Calculated properties

YOF (space group Pnma) was studied in r2SCAN meta-GGA, where its thermal pressure at 300 K (a) equals 3.4 MPa/K, its thermal pressure at 300 K (b) equals 4.3 MPa/K and its thermal pressure at 300 K (c) equals 2.6 MPa/K. Y₅Pt₂ (space group C2/c) was studied in r2SCAN meta-GGA, where its field gradient Vzz (Pt) equals 29.0 ×10²¹ V/m² and its field gradient's asymmetry (Pt) equals 0.91.